Computed values

zinc-blende SiC, (110)-oriented surface, 20.0 Å film, hydrogen-capped by PET-OMat-S (machine-learned potential) => surface energy relative to the bulk and H2 molecules -0.184 J/m²
NiZr2 (I4/mcm), neutral nickel vacancy defect (v_{Ni}), 24-atom cell by LDA => mean outward shift of the defect site's first shell of neighbours -0.001 Å, largest shift of a host atom 0.076 Å